Formula, Space group, System, Functional, Biaxial modulus (at small strain) [GPa]
GaSb, F-43m, "in biaxial tension in (100), equal strains in the plane, free along its normal", r²SCAN, 91